Computed values

orthorhombic BaTi2HfO6 (Pmn2_1), Rb-for-Ba substitution, 1 in 4 / r2SCAN+D3(BJ)-ATM (remark: doubtful: it includes the strain energy of another functional's geometry) / substitutional energy 1.8 eV